Calculated properties

| formula | space group | functional | hole mass (harmonic mean over directions) [m_e] |
|---|---|---|---|
| lead hafnium oxide | Amm2, no. 38 | vdW-DF-C09 | 0.572 |